First-principles data

Task: estimate the r²SCAN+SOC result for electrons in α-mercuric sulfide.
Answer: maximum S²σ/τ at room temperature for abs(S) ≥ 100 μV/K 3.6 ×10¹⁰ W/(m K² s), maximum S²σ/τ at 600 K for abs(S) ≥ 100 μV/K 15 ×10¹⁰ W/(m K² s) and maximum S²σ/τ at 900 K for abs(S) ≥ 100 μV/K 44 ×10¹⁰ W/(m K² s)

Task: estimate the r²SCAN+U result for Ni2HfSnO6 in R3 (at 300 K).
Answer: third-order force as a percentage of the second-order force for classical thermal displacements 16, four-phonon scattering as a percentage of all scattering of heat-carrying phonons 3 and percentage contribution of tunneling to thermal conductivity 2

Q: What does r²SCAN+U give for BaCaMn2O5 in P4/mmm, tetragonal?
A: The phonon free energy at 50 K is 59 meV per atom, the phonon free energy at 100 K is 57 meV per atom, the phonon free energy at 200 K is 48 meV per atom, the phonon free energy at 298 K is 31 meV per atom, the phonon free energy at 600 K is -59 meV per atom and the phonon free energy at 1000 K is -235 meV per atom.

Task: estimate the r²SCAN+U result for Mn2O3F in Amm2, orthorhombic (at 300 K).
Answer: median MFP of heat-carrying phonons 42 nm, κ-weighted median phonon speed 4.5 km/s and median τph (heat carriers) 9.0 ps

Q: What does r²SCAN+U+rVV10 give for layered double perovskite Cs4Bi2MnCl12?
A: The mean Cs on-site force constant is 20 N/m, the mean Bi on-site force constant is 163 N/m, the mean Mn on-site force constant is 90 N/m and the mean Cl on-site force constant is 51 N/m.

Q: What does HSE06+SOC give for holes in takedaite (tricalcium diborate)?
A: The S (600 K, doping 1e+18 cm⁻³) is 736 μV/K, the S (600 K, doping 1e+19 cm⁻³) is 538 μV/K, the S (600 K, doping 1e+20 cm⁻³) is 341 μV/K and the S (600 K, doping 1e+21 cm⁻³) is 152 μV/K.

Task: estimate the r²SCAN+U result for delafossite AgFeO2 in R-3m (at 600 K).
Answer: lattice thermal conductivity κL of an individual 100 nm crystallite along the a axis 6.2 W/m-K, lattice thermal conductivity κL of an individual 100 nm crystallite along the b axis 6.2 W/m-K and lattice thermal conductivity along the c axis within a single 100 nm grain 7.5 W/m-K

Task: estimate the r²SCAN result for Zr3WN6 in Cmc2_1, orthorhombic (remark: without LO-TO splitting).
Answer: maximum zone-center phonon frequency (no LO-TO splitting) 943 cm-1

Task: estimate the r²SCAN result for La3YO6 in Ia-3, cubic.
Answer: position of the strongest Raman peak 309 cm-1, percent area of the most intense Raman band 48, scattering efficiency of the strongest Raman line 240 ×10⁻⁹ per cm per sr, total Raman scattering efficiency 500 ×10⁻⁹ per cm per sr and average electronic contribution to the dielectric constant 3.96

Q: What does HSE06+SOC give for holes in ScNbS4 in C2/m, monoclinic?
A: The maximum power factor per unit relaxation time (PF/τ) at room temperature is 12 ×10¹⁰ W/(m K² s), the maximum power factor per unit relaxation time (PF/τ) at 600 K is 31 ×10¹⁰ W/(m K² s) and the maximum power factor per unit relaxation time (PF/τ) at 900 K is 58 ×10¹⁰ W/(m K² s).

Task: estimate the r²SCAN+SOC result for electrons in Tb2SnS5 in Pbam, orthorhombic (remark: The undoped crystal's own electrons and holes change the coefficient by 10 μV/K or more up to 10¹⁸ per cm³ at 600 K and up to 10¹⁹ at 900 K, and the second set's often at heavier doping and lower temperature too. Those values hang on the gap, and on giving electrons and holes the same relaxation time. r2SCAN usually makes a gap too narrow. In the DFT code and without spin-orbit coupling, HSE06 gives these bands a gap of 0.93 eV).
Answer: S (900 K, doping 1e+18 cm⁻³) -253 μV/K, S (900 K, doping 1e+19 cm⁻³) -270 μV/K and S (900 K, doping 1e+20 cm⁻³) -156 μV/K

Q: What does r²SCAN+rVV10 give for IrSF in R3m, rhombohedral (at 300 K)?
A: The median MFP of heat-carrying phonons is 100 nm, the κ-weighted median phonon speed is 2.9 km/s and the median τph (heat carriers) is 33 ps.